{"compound": "Zr2Si3", "space_group": "Pmmn", "method": "DFT (PBEsol)", "formation energy [eV/atom]": -0.8}
{"compound": "WBaRaO5", "space_group": "C2/m", "method": "r2SCAN meta-GGA", "formation energy [eV/atom]": -2.8}
{"compound": "La2PS", "space_group": "R-3m", "method": "r2SCAN meta-GGA", "formation energy [eV/atom]": -2.2}
{"compound": "Sc3HfHgB7", "space_group": "P-3m1", "method": "r2SCAN meta-GGA", "formation energy [eV/atom]": -0.9}
{"compound": "CrIn36Mg3N40", "space_group": "Pm", "method": "r2SCAN meta-GGA", "formation energy [eV/atom]": -0.1}
{"compound": "Mo3V2O12", "space_group": "Pca21", "method": "r2SCAN+U", "formation energy [eV/atom]": -2.1}
{"compound": "Bi2Ba2O7", "space_group": "Imma", "method": "r2SCAN+rVV10", "formation energy [eV/atom]": -1.9}
{"compound": "Mo13C10", "space_group": "Pmm2", "system": "no spin", "method": "r2SCAN meta-GGA", "formation energy [eV/atom]": 0.0}
{"compound": "Re2MoTi", "space_group": "Fm-3m", "method": "r2SCAN meta-GGA", "formation energy [eV/atom]": -0.3}
{"compound": "Pt4Br7F9", "space_group": "P1", "method": "rev-vdW-DF2", "formation energy [eV/atom]": -0.9}
{"compound": "La2MgIrO6", "space_group": "P21/c", "method": "r2SCAN meta-GGA", "formation energy [eV/atom]": -2.8}
{"compound": "germanium arsenide (GeAs)", "space_group": "Cmce", "method": "r2SCAN meta-GGA", "formation energy [eV/atom]": 0.0}
{"compound": "YSGG (YSGG)", "method": "DFT (PBEsol)", "formation energy [eV/atom]": -3.1}
{"compound": "Re5B6", "space_group": "P63/mmc", "method": "r2SCAN meta-GGA", "formation energy [eV/atom]": -0.4}
{"compound": "Ta2O5", "space_group": "C2/m", "method": "HSE06 hybrid DFT", "formation energy [eV/atom]": -2.8, "experiment": "Ta2O5 (phase not stated): formation enthalpy -488.8 kcal/mol (298 K, combustion calorimetry)"}
{"compound": "ThMnRh2", "space_group": "Fm-3m", "method": "r2SCAN meta-GGA", "formation energy [eV/atom]": -0.6}
{"compound": "scandium tungstate (Sc2W3O12)", "space_group": "P213", "method": "r2SCAN meta-GGA", "formation energy [eV/atom]": -2.8, "experiment": "Sc2W3O12 (Pbcn): formation enthalpy -4657 kJ/mol"}
{"compound": "Ga4GeSb2Se", "space_group": "I-42m", "method": "r2SCAN+rVV10", "formation energy [eV/atom]": -0.2}
{"compound": "Cu7ZnTa7TcN16", "space_group": "C2/m", "method": "r2SCAN meta-GGA", "formation energy [eV/atom]": -0.6}
{"compound": "Al3Pt6Ge2Si", "space_group": "P21", "method": "DFT (PBEsol)", "formation energy [eV/atom]": -0.8}
{"compound": "Al5MgLu5SiO18", "space_group": "P-1", "method": "r2SCAN meta-GGA", "formation energy [eV/atom]": -3.5}
{"compound": "Zr2GeSeS4", "space_group": "R3m", "method": "HSE06 hybrid DFT", "formation energy [eV/atom]": -1.4}
{"compound": "Rb2TeSe", "space_group": "Pmmn", "method": "r2SCAN+rVV10", "formation energy [eV/atom]": -1.0}
{"compound": "tetragonal perovskite VPbO3", "method": "HSE06 hybrid DFT", "formation energy [eV/atom]": -2.0}
{"compound": "AlAg2LaS4", "space_group": "I222", "method": "r2SCAN meta-GGA", "formation energy [eV/atom]": -1.2}
{"compound": "Zn6Ba5TlLi5K6GeF36", "space_group": "Cm", "method": "r2SCAN meta-GGA", "formation energy [eV/atom]": -3.2}
{"compound": "HPC-bismuth(III) oxide", "system": "no spin", "method": "r2SCAN meta-GGA", "formation energy [eV/atom]": -1.2, "experiment": "Bi2O3 (monoclinic, P21/c): formation enthalpy -574 kJ/mol (298 K)"}
{"compound": "AlLa5BaSiN2", "space_group": "P4/mmm", "method": "r2SCAN meta-GGA", "formation energy [eV/atom]": -0.8}
{"compound": "VAgTeO6", "space_group": "P-31c", "method": "r2SCAN meta-GGA", "formation energy [eV/atom]": -1.4}
{"compound": "germanium monosulfide (GeS)", "space_group": "Pm", "method": "r2SCAN+rVV10", "formation energy [eV/atom]": -0.3, "experiment": "GeS (orthorhombic, Pnma): formation enthalpy -69 kJ/mol"}
{"compound": "Bi2SrO4", "space_group": "C2/c", "method": "r2SCAN+U", "formation energy [eV/atom]": -1.9}
{"compound": "Zn4CuNdSr3Na2Si5", "space_group": "R3m", "method": "r2SCAN+rVV10", "formation energy [eV/atom]": -0.4}